Calculated properties

r²SCAN-L predicts that β-Nb2C (P-31m) (+2.25% shear strain between [11-20] and [1-100]) has a D(E) averaged from about 0.2 eV below to about 0.2 eV above E_F of 0.435 states/eV per atom.
HSE06 predicts that Al2HfMnO6 (#146) (remark: not the ground state) has a Hill-averaged shear modulus G_H of 99.46 GPa, a VRH Young's modulus of 253.9 GPa, an elastic stiffness c11 of 388.2 GPa, an elastic stiffness c12 of 176.9 GPa, an elastic stiffness c13 of 92.84 GPa and an elastic stiffness c33 of 263.1 GPa.
r²SCAN+D3(BJ)+SOC gives NbSeTa (#74) a theoretical band gap of 0.00 eV.
r2SCAN gives CuPd2Sn (#225) (at p = 4 GPa) a D(E) averaged from about 0.2 eV below to about 0.2 eV above E_F of 0.353 states/eV per atom, an average v_F of 9.928 10⁵ m/s and a ΔH relative to P4/mmm of -34.95 meV atom⁻¹.
PBEsol gives Cl6CsFeMn (#149) (remark: not the ground state) an average volume per atom of 29.5 Å^3/atom.
LDA gives Al2In2STe3 (#156) (+2% (0001) biaxial strain) a hole effective mass (harmonic mean over directions) of 0.255 m₀.
r2SCAN gives Hg2SnTe4Zn (#160) an average volume per atom of 28.1 Å^3/atom.
PET-OMat-S (machine-learned potential) gives Al7Ta6 (#166) a Hill-averaged shear modulus G_H of 85.16 GPa, a VRH Young's modulus of 215.6 GPa, an elastic stiffness c11 of 280.6 GPa, an elastic stiffness c12 of 90.58 GPa, an elastic stiffness c13 of 86.67 GPa and an elastic stiffness c33 of 290.8 GPa.